{"formula": "4H-SiC", "case": "Li_{C} center, Wyckoff 2a site, 4-fold coordinated by Si, mean neighbour distance 1.89 Å", "xc": "HSE06 hybrid DFT", "remark": "a charge may not be stable; the host's gap may be too narrow", "acceptor ionization energy (0/-) [eV]": 2.17, "(0/-) defect level below the bottom of the conduction band [eV]": 0.97}
{"formula": "tetragonal HfO2", "case": "Bi_{Hf} center", "xc": "DD-RSH-CAM", "remark": "spin-orbit coupling matters here, and is left out; this method missed its lab check", "(+/-) defect level above the top of the valence band [eV]": 2.80, "(+/-) defect level below the bottom of the conduction band [eV]": 4.52}
{"formula": "B on S's site in free-standing monolayer 2H-MoS2", "xc": "HSE06 hybrid DFT", "remark": "such values missed their lab check", "(+/0) defect level above the top of the valence band [eV]": -0.09, "donor ionization energy (+/0) [eV]": 2.31, "ε(+1/0) vs. vacuum [eV]": -6.47, "acceptor ionization energy (0/-) [eV]": 0.87, "(0/-) defect level below the bottom of the conduction band [eV]": 1.35, "ε(0/-1) vs. vacuum [eV]": -5.50}
{"formula": "beta-Si3N4", "case": "As_{Si} center, minimum-energy configuration at every charge state", "xc": "HSE06 hybrid DFT", "remark": "not checked against measurements", "(-/3-) defect level above the top of the valence band [eV]": 4.92, "linear pressure coefficient of ε(-1/-3) − E_VBM [meV/GPa]": 13, "pressure dependence of the (-1/-3) level depth below E_C, d(E_C − E_T)/dP [meV/GPa]": 1}